crystal, space group, case, theory, remark, result
Si(110) surface with all other sites capped by H, -, "gain peak (mostly the antisymmetric stretch of H bonded to two Si) in the infrared difference spectrum (after less before, reacting groups only, field normal to the surface, 20 cm-1 line width) of the step Si2H5* → SiH* + SiH4(g) (at two bonded surface atoms (Si-Si2H5 and Si-H)), 1.3 nm² cell", r2SCAN+rVV10, the product may have lower forms, harmonic wavenumber 1332 cm-1
reaction IrF5(g) + e⁻ → IrF4⁺(g) + F(g) + 2e⁻, -, -, PBE0-D3(BJ)//ωB97X-D3(BJ), not checked against measurements; a ground state's spin is unsure, thermodynamic threshold energy at 0 K 13.94 eV
Mo, Im-3m, "He migration by the interstitial mechanism, at the highest saddle for diffusion in three dimensions, He next to 3 Mo", DFT-r2SCAN, -, shortest helium-molybdenum distance 1.84 Å; shortest distance from He to any Mo site of the undistorted host lattice 1.61 Å; site-to-site distance d for the He jump 1.12 Å
indium gallium zinc oxide (ZnInGaO4), No. 160, Cr_Zn, DD-RSH-CAM, less sure for a partly filled d or f shell; the host's gap may be too wide; this method missed its lab check, trap level E_t − E_v (+3/+2) 0.45 eV; trap depth E_c − E_t (+3/+2) 4.01 eV; trap level E_t − E_v (+2/+1) 2.28 eV; trap depth E_c − E_t (+2/+1) 2.19 eV
SiO2 on Si(110), -, "Si atom (bonded to 1 H at 1.52 Å, 1 O at 1.72 Å and 3 Si at 2.35 to 2.43 Å; bonded to the added H; 0.5 Å into the Si from the interface) at interstitial H (charge -1; 0.1 Å into the Si from the interface) in a stack", HSE06 ΔSCF, atoms' shifts narrowly missed their lab check; one small model of the interface; the frozen core made Si's shifts 12% too large in test molecules, Si 2p core-level binding-energy shift ΔE_B from the average peak position inside the pristine silicon -0.13 eV
gaseous GaMeI2, -, name: diiodo(methyl)gallium, ωB97M-V//ωB97X-D3(BJ), "not checked against measurements; probably a little low, as the bonds to iodine come out too short", vertical EA 0.08 eV; vertical electron detachment energy of the anion 2.46 eV
Ti(N(CH3)2)2(HCl)(NH) adsorbed on N/Ti-terminated TiN(100), -, -, r2SCAN+rVV10//rev-vdW-DF2, the same calculation in rev-vdW-DF2 missed its lab check, "formation energy relative to Ti(s), CH4(g), NH3(g), HCl(g) and H2(g) 0.05 eV"
fluorinated α-Al2O3(0001) with 10.2 F/nm², -, "reaction Al* + 3 F* + PMe3(g) → Al vacancy + AlF3(PMe3)(g) at a top Al atom (originally bonded to 3 F and 3 O), in a rebuilt form of the surface, 1.37 nm² cell", HSE06-D3(BJ)//r2SCAN+rVV10, "not checked against measurements; the starting site has a lower form; the surface has many rebuilt forms, and lower ones may exist", "overall reaction energy, normalised to the number of atoms removed 2.87 eV"
polar orthorhombic (Pca21) HfO2 with Ba on 6.25% of the cation sites and Mo on 6.25% of the cation sites, -, "stress-free, one quasi-random Hf28Ba2Mo2O64 cell, single domain, axis 1 the long one and 3 along the polarization as counted from fluorite", DFT-r2SCAN, "not checked against measurements; uncertain, as one strain is very soft", piezoelectric strain constant d33 -5.2 pm/V; piezoelectric strain constant d31 -21.5 pm/V; piezoelectric strain constant d32 0.4 pm/V; piezoelectric strain constant d15 -11.5 pm/V; piezoelectric strain constant d24 13.9 pm/V
non-crystalline CaMgSi2O6, -, -, HSE06 on r2SCAN+rVV10 cells, a learned potential made the glass, computed E_gap with localized tail states counted 5.90 eV
gallium arsenide (GaAs), -, Pd_Ga, DD-RSH-CAM, -, d_NN(Pd–As) at q = -2 2.40 Å; displacement of Pd from the lattice site in charge state -2 0.03 Å
AlHCl2 adsorbed on W(110), -, -, detailed balance with unit sticking on RPBE//rev-vdW-DF2, the same calculation in rev-vdW-DF2 missed its lab check on binding energies, log10(k_des/s⁻¹) at 200 °C -5.1; log10(k_des/s⁻¹) at 300 °C -1.3; log10(k_des/s⁻¹) at 400 °C 1.3
gaseous HfHCl, -, name: chlorohydridohafnium, B2GP-PLYP-D3(BJ)//ωB97X-D3(BJ), not checked against measurements; spin-contaminated, vertical EA 0.75 eV
"Sb single atom + V_S(top) + V_S(bottom), same column, in free-standing 1H-WS2 monolayer", -, -, rev-vdW-DF2 on r2SCAN+rVV10 geometries, the same calculation in r2SCAN+rVV10 missed its lab check; a lower state that displaces an atom of the sheet isn't counted, "maximum binding energy over all sites, relative to the free atom (positive = bound) 2.77 eV; ΔE_min (ref. adatom on pristine sheet) -2.48 eV"
Al replacing Ga near the interface of an amorphous Al2O3 layer on amorphous InGa3Zn2O8, -, 2.1 Å into the amorphous InGa3Zn2O8 from interface 1, HISS, one site in one model; shallow levels aren't counted, Fermi-level-independent charge state in the band gap of amorphous InGa3Zn2O8 0.00 e
H in-diffusion at Ni/Si-terminated NiSi(111), -, "axes b < a < c, 1.3 H atoms/nm², from its most stable site up to 2.15 Å deep to that 2.15 to 4.3 Å deep", BEEF-vdW on rescaled rev-vdW-DF2 geometries, not checked against measurements, "energy barrier for the entire pathway, neglecting zero-point vibrational energy 0.40 eV"
short-circuited thin-film capacitor of (001)-oriented P4mm PbZr0.5Ti0.5O3 contacted by the SrO planes of two SrNbO3(001) electrodes, -, "17 cation planes thick, ending in (Zr,Ti)O2, ordered alloy, cubic perovskite SrNbO3 strained to fit the film, abrupt single-domain model", PBEsol on r2SCAN+rVV10 geometries, "not checked against measurements; sensitive to the k-mesh; carriers spilled into the film in r2SCAN+rVV10, so barriers and fields reflect a pinned band edge, not the interface", out-of-plane electric field in the film (negative when opposite to the polarization) -2.3 MV/cm
α-cristobalite SiO2 (101) with silanol number α_OH = 4.9 nm⁻² (single silanols), -, "C atom (in C4H9AlO; bonded to 3 H and Al) of the adsorbed product of the step O-AlMe(OiPr)* + H → O-AlMe(OCMe2)* + H2 (earlier: AlMe2(OiPr) monomer binds at O-H and loses Me as CH4), coverage 0.61 per nm²", HSE06 ΔSCF on r2SCAN+rVV10 geometries, "its lab check passed, but had no case like this; the product may have lower forms", "C 1s binding energy (referenced to the vacuum level of the adsorbate-free surface, calibrated to one measured line) 289.04 eV"
atomic I adlayer on Si-terminated NbSi2(10-12), -, 1.53 nm² cell, rev-vdW-DF2, not checked against measurements; the surface itself rearranges, "ΔE_f per adsorbate at 6.5 nm^-2 vs. I2(g), mean -1.49 eV; ΔE_f per adsorbate at 7.8 nm^-2 vs. I2(g), mean -1.27 eV"
reaction PdBr2(g) + e⁻ → PdBr⁺(g) + Br(g) + 2e⁻, -, -, r2SCAN-D4//ωB97X-D3(BJ), "not checked against measurements; includes a large, rough spin-orbit shift", thermodynamic threshold energy at 0 K 11.32 eV
amorphous form of In2O3, -, "O atom (of a hydroxyl; neighbours In at 2.23 Å (which has 6 O), In at 2.32 Å (6 O), In at 2.33 Å (6 O); H at 0.970 Å; 0.97 Å from the defect) at interstitial H (charge +1; as a hydroxyl; nearest metals In at 2.5 Å, In at 2.6 Å, In at 2.7 Å, In at 2.8 Å and In at 3.0 Å), 1 eV broadening, energy scale calibrated to ZnO's measured peak", LAK with a full core hole on r2SCAN geometries, not checked against measurements; a learned potential made the glass, "O K-edge XAS peak cross-section (1st of 3 peaks) 1.43 Mb; σ_peak (O K-edge, 2nd of 3 peaks) 0.93 Mb; photoabsorption cross-section σ at the 3rd of 3 O K-edge peaks 0.35 Mb"
gas-phase dissociation Ru(dmbd)(CO)2 → Ru(dmbd)(CO) + CO, -, "dmbd: 2,3-dimethylbutadiene", PBE0-D3(BJ)//ωB97X-D3(BJ), not checked against measurements, bond dissociation energy D_0 1.99 eV
interstitial H in amorphous In-Zn oxide (In:Zn = 5:1), -, "174-atom sample no. 4, Fermi level at the conduction band minimum, against ½H2", DFT-r2SCAN, a learned potential made the glass; not checked against measurements; the trap may ionise in a larger cell; includes a lasting rearrangement of the glass, lowest formation energy over all sites for a hydroxyl next to two trapped electrons at charge -1 0.00 eV
gas-phase reaction IrH(CO)4 → Ir(CO)4 + H, -, -, a collision-limit estimate on ωB97M-V//PBE0-D3(BJ) with Lindemann falloff, not checked against measurements, "log10(k_max / s⁻¹) at 300 °C in 100 Pa N2, with k_max an upper bound on the rate constant -12.0"